r²SCAN run on BrF₃ (bromine trifluoride) (Cmc2₁, No. 36) finished: density = 3.55 g/cm³, energy above competing phases = -27 meV/atom, cohesive energy = 1.91 eV/atom